Computed values

r²SCAN gives N substituting for H in V2H [I41/amd] (25% N) an average DOS within approximately ±0.4 eV of the Fermi level of 0.499 states/eV per atom.
DFT-LDA gives delta3-MoN an average DOS within approximately ±0.4 eV of the Fermi level of 0.400 states/eV per atom.
GGA-PBE gives TaC [Amm2] an average DOS within approximately ±0.4 eV of the Fermi level of 0.737 states/eV per atom.
AM05 gives MgOsO3 [R-3c] an average DOS within approximately ±0.4 eV of the Fermi level of 0.539 states/eV per atom.
GGA-PBE gives hexagonal WN [P-6m2] an average DOS within approximately ±0.4 eV of the Fermi level of 0.532 states/eV per atom.
GFN1-xTB (tight binding) gives indium on the silicon site (site 3 of 4) in ordered Si3.5Ge0.5C3 [Imm2] (x_In = 14.3%) an average DOS within approximately ±0.4 eV of the Fermi level of 0.148 states/eV per atom.
rVV10 predicts that a neutral sulfur-site vacancy (site 2 of 6) in WTaS3Se [P3m1] (cell size N_atoms = 36) has an average DOS within approximately ±0.4 eV of the Fermi level of 0.414 states/eV per atom.
GGA-PBE predicts that ZrWC2 [P-6m2] has an average DOS within approximately ±0.4 eV of the Fermi level of 0.565 states/eV per atom.